EuPdCd in Pnma; DFT-PBE; density: 8.60 g/cm³; energy above competing phases: -28 meV/atom; cohesive energy: 2.77 eV/atom; states at Fermi level: 0.71 per eV per atom
monoclinic TcNiAc$_{2}$O$_{6}$ in No. 13; r2SCAN+U; largest atomic moment: 1.61 μB; magnetisation: 0.00 T; lead of parallel spins over the best other order: -113 meV per magnetic atom